Simulation summary

Q: What does r2SCAN meta-GGA give for the (110) surface of Ca5RhPd4 (P4/mmm) (9.9 Å film)?
A: The density of states within about 0.2 eV of the Fermi level is 0.372 states/eV per atom.

Q: What does WC give for a (001) film of GaAg6Au5 (film thickness ca. 12 Å, Miller indices {110} in the underlying tetragonal lattice, Li substitution at the outermost Ag positions) (remark: doubtful)?
A: The density of states within about 0.2 eV of the Fermi level is 0.329 states/eV per atom.

Task: estimate the HISS result for Al2Fe3 (Fdd2, No. 43).
Answer: density of states within about 0.2 eV of the Fermi level 0.183 states/eV per atom, spin polarisation near the Fermi level -47.41 % and largest spin moment on one atom 2.773 μB

Q: What does r2SCAN meta-GGA give for a (100) slab of Co3Ta (I4/mmm, No. 139) (film thickness 3.6 Å)?
A: The density of states within about 0.2 eV of the Fermi level is 0.845 states/eV per atom, the spin polarisation near the Fermi level is 11.77 % and the largest spin moment on one atom is 1.841 μB.

Q: What does DFT-LDA give for a (110) slab of Al2NiTa (P4/mmm, No. 123) (film thickness 8.0 Å)?
A: The density of states within about 0.2 eV of the Fermi level is 0.515 states/eV per atom.

Q: What does rVV10 give for a sheet of HfSeTe (Cm) (2 layers)?
A: The density of states within about 0.2 eV of the Fermi level is 0.176 states/eV per atom.

Task: estimate the DFT (PBEsol) result for a (10-11) slab of A-type Tb2O3 (film thickness 8.3 Å) (remark: doubtful).
Answer: density of states within about 0.2 eV of the Fermi level 2.561 states/eV per atom

Q: What does DFT (PBEsol) give for the (001) surface of Zr2IrP (P21/m) (7.1 Å film)?
A: The density of states within about 0.2 eV of the Fermi level is 0.459 states/eV per atom.

Q: What does optB88-vdW give for Al4PtRh3 (P4/mmm, No. 123)?
A: The density of states within about 0.2 eV of the Fermi level is 0.310 states/eV per atom.

Q: What does DFT (PBEsol) give for a (10-10) film of CuSe2 (ca. 10 Å thick, outermost selenium exchanged for tellurium)?
A: The density of states within about 0.2 eV of the Fermi level is 0.506 states/eV per atom.

Q: What does r2SCAN+SOC give for a (11-20) slab of Nb2CSb (R-3m, No. 166) (film thickness 6.5 Å)?
A: The density of states within about 0.2 eV of the Fermi level is 0.745 states/eV per atom.

Q: What does r2SCAN+SOC give for a (100) slab of ScYTe (P4/nmm, No. 129) (film thickness 12.6 Å)?
A: The density of states within about 0.2 eV of the Fermi level is 0.850 states/eV per atom.

Task: estimate the DFT (PBEsol) result for ErV2Ga4 (I4/mmm).
Answer: density of states within about 0.2 eV of the Fermi level 1.545 states/eV per atom, spin polarisation near the Fermi level -64.16 % and largest spin moment on one atom 2.580 μB

Task: estimate the DFT (PBEsol) result for a (010) slab of Cu2Au4Ba3 (C2/m, No. 12) (film thickness 6.9 Å).
Answer: density of states within about 0.2 eV of the Fermi level 0.374 states/eV per atom

Q: What does r2SCAN meta-GGA give for a (100) slab of PdCo3 (I4/mmm, No. 139) (film thickness 7.2 Å)?
A: The density of states within about 0.2 eV of the Fermi level is 0.748 states/eV per atom, the spin polarisation near the Fermi level is -70.37 % and the largest spin moment on one atom is 2.130 μB.

Task: estimate the HSE06 hybrid DFT result for a (110) slab of Ir5Ti4Sc (P4/mmm, No. 123) (film thickness 6.2 Å).
Answer: density of states within about 0.2 eV of the Fermi level 0.506 states/eV per atom